aqueous-phase ligand substitution [Cu(H2O)6]²⁺ + C3H5NO2S²⁻ → [Cu(C3H5NO2S)(H2O)3] + 3 H2O, ligand, in any protonation state: L-cysteinate; ωB97M-V/SMD//B3LYP-D4 with no outer waters (remark: this method missed its lab check; the method's mean absolute error on like measurements is 8.1 log units); lg K for complex formation at 25 °C: 33.7; standard Gibbs free energy of reaction at 25 °C: -192.4 kJ/mol
reaction [Zn(H2O)6]²⁺ + C4H4NO2⁻ ⇌ [Zn(C4H4NO2)(H2O)5]⁺ + H2O in aqueous solution, ligand, in any protonation state: succinimidate; ωB97M-V/SMD//B3LYP-D4 with 12 explicit outer waters plus a DLPNO-CCSD(T) correction found without them (remark: the same calculation in ωB97M-V/SMD missed its lab check; the method's mean absolute error on like measurements is 2.3 log units; a structure keeps a stray imaginary mode); lg K for complex formation at 25 °C: 4.5